A Si atom (bonded to 1 F at 1.61 Å and 3 Si at 2.33 to 2.43 Å; bonded to the added F; 0.8 Å into the Si from the interface) at a Si dangling bond (backed by three Si) with added F (charge 0; at the interface) in a stack of SiO2/Si(001) was studied in HSE06 ΔSCF (remark: atoms' shifts narrowly missed their lab check; one small model of the interface; the frozen core made Si's shifts 12% too large in test molecules), where its core-level Si 2p binding-energy shift (relative to the mean line inside the Si without the defect) equals 1.10 eV.